{"formula": "lead titanium oxide Pb3TiO5", "sg": "#4", "case": "(101) surface", "xc": "r2SCAN meta-GGA", "E_ads(H2O) on a metal or metalloid ion [eV]": -0.63, "E_ads(NH3) on a metal or metalloid ion [eV]": -0.63, "ΔΔE_ads(H2O − NH3) at a metal/metalloid ion site [eV]": 0.00}
{"formula": "BaBe2N2", "sg": "I4/mcm", "case": "(001) surface", "xc": "r2SCAN meta-GGA", "remark": "may be polar", "surface energy per unit area [J m-2]": 1.69}
{"formula": "Zr3AlO", "sg": "Cmcm", "case": "(130) surface", "xc": "r2SCAN meta-GGA", "r2SCAN E_ads(H2, molecular) [eV]": -0.51}
{"formula": "intermetallic BaAg12 (100) surface", "sg": "#139", "xc": "r2SCAN meta-GGA", "remark": "on the BaAg4 side of (100), O next to Ag and Ba, H to Ag", "activation barrier E_a for H2O(ads) dissociation calculated with the r2SCAN functional [eV]": 0.54, "r2SCAN final-state (FS) energy of H2O split into neighbouring adsorbates [eV]": -1.13, "E_TS for H2O dissociation in r2SCAN [eV]": -0.14}
{"formula": "scandium niobium nitride Sc2NbN3", "sg": "#164", "xc": "r2SCAN meta-GGA", "volumetric mass density [g cm⁻³]": 5.64, "signed distance to the hull of all other phases (positive above) [meV atom⁻¹]": 81, "cohesive energy [eV/atom]": 6.70, "density of states at the Fermi energy [per eV per atom]": 0.21}
{"formula": "CsPaO3", "sg": "Pm-3m", "case": "(110) surface", "xc": "r2SCAN meta-GGA", "surface energy per unit area [J m-2]": 0.87}
{"formula": "intermetallic TmZr2Pd9", "sg": "#123", "xc": "r2SCAN meta-GGA", "G [GPa]": 84, "elastic modulus (E) [GPa]": 217}
{"formula": "lead magnesium cadmium telluride PbMg3Cd8Te12", "sg": "#1", "xc": "HSEsol", "calculated VBM–CBM gap [eV]": 1.29}
{"formula": "potassium chromium sulfide KCr3S5", "sg": "#12", "xc": "r2SCAN meta-GGA", "net magnetic moment μ [Bohr magnetons per atom]": 0.00}
{"formula": "Ba16HgMn7I48", "sg": "P-1", "xc": "r²SCAN+U+rVV10", "E_form [eV/atom]": -1.65}
{"formula": "Hf4AlC2", "sg": "Cmcm", "case": "(023) surface", "xc": "r2SCAN meta-GGA", "work function [eV]": 3.66}
{"formula": "Bi8In3Nb4BO28", "sg": "P2/m", "case": "no spin", "xc": "HSE06 hybrid DFT", "calculated minimum direct band gap [eV]": 3.17, "volumetric mass density [g cm⁻³]": 7.97}
{"formula": "Ti5TaN6", "sg": "C2/m", "case": "dilute Ge solute", "xc": "r2SCAN meta-GGA", "N-site substitutional solution enthalpy of Ge [eV]": 4.64, "ΔH_sol(Ge on N site) at saturation [eV]": 4.92, "relaxation volume of Ge on the N site [Å^3]": 13.9}
{"formula": "Ba2CaMgAl2F14", "sg": "#15", "xc": "HSE06 hybrid DFT", "calculated minimum direct band gap [eV]": 9.87}
{"formula": "barium platinum germanide BaPt5Ge12", "sg": "#12", "xc": "r2SCAN meta-GGA", "net magnetic moment μ [Bohr magnetons per atom]": 0.00}
{"formula": "Sr2ZnAsN", "sg": "#11", "xc": "r²SCAN+rVV10", "E_form [eV/atom]": -1.02}